## beta-InSe, interstitial H atom (H$_{i}$)
r2SCAN+rVV10, against HSE06's band edges results
E$_C$ − E$_D$: 0.49 eV
E$_A$ − E$_V$: 0.71 eV
energy separation between the deepest defect level and the nearest band edge: 0.49 eV
H⁺ interstitial formation energy at the valence band edge: 1.17 eV

## hexagonal Be$_5$CN$_2$ (P6$_3$mc), interstitial H atom (H$_{i}$)
r2SCAN, against HSE06's band edges results
E$_C$ − E$_D$: 1.54 eV
E$_A$ − E$_V$: 1.20 eV
energy separation between the deepest defect level and the nearest band edge: 1.20 eV
H⁺ interstitial formation energy at the valence band edge: 1.23 eV

## rhombohedral Pb$_3$Ir$_2$Te$_3$ (R$\bar{3}$), interstitial H atom (H$_{i}$)
r2SCAN+rVV10, against HSE06's band edges results
E$_C$ − E$_D$: 0.09 eV
E$_A$ − E$_V$: 0.44 eV
energy separation between the deepest defect level and the nearest band edge: 0.09 eV
H⁺ interstitial formation energy at the valence band edge: 1.03 eV

## tetragonal CuBe$_2$GaTe$_4$ (I$\bar{4}$), interstitial H atom (H$_{i}$)
r2SCAN+rVV10, against HSE06's band edges results
E$_C$ − E$_D$: 0.93 eV
E$_A$ − E$_V$: 0.68 eV
energy separation between the deepest defect level and the nearest band edge: 0.68 eV
H⁺ interstitial formation energy at the valence band edge: 1.49 eV